DFT results

formula  symmetry  functional  formation energy [eV/atom]
scheelite-type scandium vanadate  #88  r²SCAN  -3.11